Computed values

With r2SCAN, we obtain for LiNi2Si2 (I4/mmm) a magnetic moment of 0.0 Bohr magnetons per atom.